Computed values

Formula  Space group  Method  Remark  Magnetization M [μB/atom]
Sr2PI  P63/mmc  HSEsol  -  0.00
Tl2Mn(PO4)2(OH)2  P21/c  r²SCAN+U  the magnetic order is undecided  0.00
Lu2ScRhC4  C2/m  DFT (r2SCAN)  -  0.00
MgH(BH4)  I-4, No. 82  DFT (r2SCAN)  -  0.00